DFT results

h-boron nitride (P6_3/mmc), N–B defect pair (N_{B}–B_{N}), at the measured lattice, charge +1, spin 1/2, about Cs symmetry, nucleus: N with 1 N at 1.34 Å and 2 B at 1.38 to 1.55 Å, part of the defect, 1.34 Å from the atom with the most spin / DD-PBE0 on HSE06 geometries / isotropic ¹⁴N hyperfine coupling a 11.4 MHz / axial ¹⁴N hyperfine coupling b (A∥ = a + 2b) 18.0 MHz / quadrupole coupling eQVzz/h of ¹⁴N -3.75 MHz / net spin on the atom (in its Voronoi cell) 0.319 electrons
2H-aluminum nitride, Pt-for-Al substitution (Pt_{Al}), charge 0, spin 3/2, about C3v symmetry, nucleus: N with 3 Al at 1.87 to 1.88 Å and 1 Pt at 2.09 Å, 2.09 Å from the atom with the most spin, mean of 3 alike / r2SCAN on HSE06 geometries (remark: in a test radical the isotropic part was over 25% off the all-electron value) / isotropic ¹⁴N hyperfine coupling a 10.1 MHz / axial ¹⁴N hyperfine coupling b (A∥ = a + 2b) 3.17 MHz